Calculated properties

LDA run on CaTlBi (space group F-43m) (remark: doubtful) finished: density of states within about 0.2 eV of the Fermi energy = 0.460 states/eV per atom